First-principles data

Compound  Space group  Case  lab value  Theory  Result
Br3Mg2PSn  P-3m1  -  -  r²SCAN+rVV10  density 4.16 g/cm³; energy above competing phases 23 meV/atom; states at Fermi level 0.07 per eV per atom
As2Cr2Mn  P42/nmc  -  -  r²SCAN+rVV10  density 6.17 g/cm³; cohesive energy 3.74 eV/atom; states at Fermi level 0.24 per eV per atom
AlNSn  P3m1  -  -  r²SCAN+rVV10  density 5.63 g/cm³; energy above competing phases 54 meV/atom; cohesive energy 5.07 eV/atom; states at Fermi level 0.15 per eV per atom
Al2FePd  Fm-3m  -  -  DFT-LDA  density 7.29 g/cm³; energy above competing phases 85 meV/atom; states at Fermi level 0.52 per eV per atom
Cu3Ga2Sb3  Imm2  -  -  r²SCAN+rVV10  density 6.73 g/cm³; energy above competing phases 262 meV/atom; cohesive energy 3.20 eV/atom; states at Fermi level 0.26 per eV per atom
W2Te3  Cm  -  -  r²SCAN+rVV10  density 9.95 g/cm³; energy above competing phases 58 meV/atom; cohesive energy 4.91 eV/atom; states at Fermi level 0.23 per eV per atom
Se5Sr3Zr  C2/m  -  -  r²SCAN  density 4.67 g/cm³; energy above competing phases 60 meV/atom; cohesive energy 4.68 eV/atom; states at Fermi level 0.11 per eV per atom
CuO6S2Sr  P-1  -  -  r²SCAN  density 3.83 g/cm³; energy above competing phases 24 meV/atom; cohesive energy 4.69 eV/atom
Ba2IrMgO6  P-3m1  -  -  r²SCAN  density 7.21 g/cm³; energy above competing phases 15 meV/atom; cohesive energy 5.29 eV/atom
Mg2IrO4  Imma  -  -  r²SCAN  density 6.56 g/cm³; cohesive energy 5.16 eV/atom
Ag3PdGaO4  C2/m  -  -  r²SCAN  density 7.89 g/cm³; energy above competing phases 29 meV/atom; cohesive energy 3.79 eV/atom; states at Fermi level 0.10 per eV per atom
B4BeGaMn4  Pmmm  -  -  r²SCAN  density 6.19 g/cm³; cohesive energy 4.73 eV/atom; states at Fermi level 0.341 per eV per atom
palladium disulfide  P2/m  spin-unpolarized  PdS2 (phase not stated): density = 4.92 g/cm³ (phase prepared at 63 kbar, 1450 C, pycnometry)  r²SCAN+rVV10  density 4.69 g/cm³; cohesive energy 3.79 eV/atom
GeSb4Se4  P-3m1  -  -  r²SCAN+D4  density 5.87 g/cm³; energy above competing phases 38 meV/atom; states at Fermi level 0.01 per eV per atom
Bi2Co2O5  Pnc2  -  -  r²SCAN+U+rVV10  density 8.49 g/cm³; energy above competing phases 96 meV/atom
La6Ni23  Fm-3m  -  -  r²SCAN  density 8.49 g/cm³; energy above competing phases 87 meV/atom; cohesive energy 4.67 eV/atom; states at Fermi level 0.73 per eV per atom
AsC3Sb5  P-3  -  -  r²SCAN+rVV10  density 5.87 g/cm³; energy above competing phases 14 meV/atom; cohesive energy 4.45 eV/atom; states at Fermi level 0.06 per eV per atom
N4Sc2SeSi2  P-3  -  -  r²SCAN+rVV10  density 3.84 g/cm³; energy above competing phases 134 meV/atom; cohesive energy 6.04 eV/atom
Ac2CoN2  I4/mmm  -  -  r²SCAN  density 9.40 g/cm³; energy above competing phases 39 meV/atom; cohesive energy 5.26 eV/atom; states at Fermi level 0.33 per eV per atom
FRhSe  P63mc  -  -  r²SCAN  density 6.46 g/cm³; energy above competing phases 5 meV/atom; cohesive energy 4.08 eV/atom
Ba2O6Ru  C2/m  -  -  r²SCAN  density 5.78 g/cm³; energy above competing phases 6 meV/atom; cohesive energy 4.97 eV/atom; states at Fermi level 0.38 per eV per atom
AlC14Cr3Mg14O48  R3  -  -  r²SCAN  density 3.23 g/cm³; energy above competing phases 37 meV/atom; cohesive energy 5.74 eV/atom
Li2GeIrO6  P2/c  -  -  r²SCAN  density 6.23 g/cm³; energy above competing phases 73 meV/atom; cohesive energy 4.62 eV/atom
Mn2Ni3Si3  P21/m  -  -  r²SCAN  density 6.43 g/cm³; energy above competing phases 53 meV/atom; cohesive energy 4.76 eV/atom; states at Fermi level 0.24 per eV per atom
Ti4Ta  P-1  -  -  r²SCAN  density 6.99 g/cm³; energy above competing phases 97 meV/atom; cohesive energy 5.24 eV/atom; states at Fermi level 1.26 per eV per atom
FeO5ScTa  Cc  -  -  r²SCAN+U  density 6.61 g/cm³; energy above competing phases 58 meV/atom
Ba2Sc2Te5  C2/m  -  -  r²SCAN  density 5.33 g/cm³; energy above competing phases 80 meV/atom; cohesive energy 4.29 eV/atom
Ni3Sn  I4/mmm  -  -  r²SCAN  density 9.74 g/cm³; energy above competing phases 27 meV/atom; cohesive energy 4.41 eV/atom; states at Fermi level 0.53 per eV per atom
Cu4SiTe4  P2221  -  -  HSEsol  density 6.52 g/cm³; energy above competing phases 101 meV/atom
NiVY  P4/nmm  -  -  r²SCAN  density 5.95 g/cm³; energy above competing phases 139 meV/atom; cohesive energy 4.59 eV/atom; states at Fermi level 0.77 per eV per atom
CaCu3Al2Os2O12  Pn-3  -  -  r²SCAN+U  density 7.30 g/cm³
HfMg  P-3m1  spin-unpolarized  -  r²SCAN  density 7.44 g/cm³; cohesive energy 4.00 eV/atom; states at Fermi level 0.538 per eV per atom